Simulation summary

crystal  case  method  shortest Ni-W contact [Å]  Q_Bader of solute Ni [e]  change in grain boundary normal expansion with respect to the clean boundary [Å]
Ni at the Σ3 (111)[1-10] symmetric tilt grain boundary in bcc W  interstitial site, solute coverage 1.44 atoms/nm²  r2SCAN meta-GGA  2.28  -0.70  0.15